[LAK on r²SCAN geometries] a-InGaZnO₄ at a low density of 4.75 g/cm³, In atom (neighbours O at 2.06, 2.09, 2.18, 2.20 and 2.23 Å; nearest metal Zn at 2.95 Å; 6.76 Å from the defect) at an O vacancy with one H 3.1 Å away (charge 0; as H on metal; the missing O was bonded to 1 In, 1 Ga and 1 Zn; the metals nearest to the vacant site are In at 1.7 Å, Zn at 2.2 Å, Zn at 3.2 Å, In at 3.4 Å and Ga at 3.4 Å) (remark: not checked against measurements; a learned potential made the glass; the isotropic part lacks core polarization; this form is never the stable one in HSE06): isotropic ¹¹⁵In hyperfine coupling = 26.7 MHz, principal ¹¹⁵In hyperfine value (smallest in size) = 26.5 MHz, principal ¹¹⁵In hyperfine value (middle in size) = 26.5 MHz, principal ¹¹⁵In hyperfine value (largest in size) = 27.0 MHz